{"formula": "cobalt protactinium tin oxide (CoPa2SnO8)", "sg": "Cmmm, orthorhombic", "xc": "r2SCAN+U", "calculated smallest direct band-gap energy Eg,dir [eV]": 3.22, "calculated Eg (with SOC) [eV]": 3.04}